First-principles data

- the reaction HCOOH* → CHOH* + O* on Mo(110) precovered with 5.3 Br per nm², 1.12 nm² cell: harmonic transition-state theory on rev-vdW-DF2 (remark: this method missed its lab check on clean surfaces' barriers; the barrier may be too high, as the path starts above the reactants' lowest state; any barrier to entering the layer is left out) log10 of the reactive sticking probability at 300 °C, assuming no blocking by the layer 0.0
- reaction Ru(acac)2(CO)2* → Ru(CH3C(O)CHC(CH2)O)(acac)(CO)2* + H* on Ru(0001) precovered with 1.3 acac per nm², 1.59 nm² cell, acac: acetylacetonate: harmonic transition-state theory on rev-vdW-DF2 (remark: this method missed its lab check on clean surfaces' barriers; the barrier may be too high, as the path starts above the reactants' lowest state; any barrier to entering the layer is left out; may be too fast, as any rise to the separated fragments isn't counted) log10 of the reactive sticking probability at 300 °C, assuming no blocking by the layer 0.0